| formula | system | functional | remark | result |
|---|---|---|---|---|
| wurtzite-phase Al0.67Sc0.33N(0001) layer between two molybdenum (110) contacts held at the same potential | 8 cation planes thick, ordered alloy with zigzag chains of the rarer cation, bcc Mo strained to fit the film, abrupt single-domain model, polarized from bottom to top, with one N vacancy in the layer of cation plane 3 from the bottom, one per 83 Å², neutral cell | PBEsol with a finer k-mesh on r2SCAN+rVV10 geometries | not checked against measurements | defect formation energy of the vacancy (chemical potential from N2 at 0 K, no correction applied) 4.21 eV |
| Pca2_1 Hf0.5Zr0.5O2(111) ferroelectric capacitor with Pt(111) electrodes under short-circuit boundary conditions | 6 cation planes thick, ordered alloy, fcc Pt strained to fit the film, abrupt single-domain model, polarization counted from cubic fluorite, polarized from bottom to top, with one O vacancy just under cation plane 6 from the bottom (by its place in the cubic fluorite), on a site that is fourfold in the bulk, one per 45 Å², neutral cell | LDA on r2SCAN+rVV10 geometries | not checked against measurements; an electrode reconstructed; includes a slide or shear of the stack; includes the electrode's rearranging | defect formation energy of the vacancy (chemical potential from O2 at 0 K, no correction applied) 5.14 eV |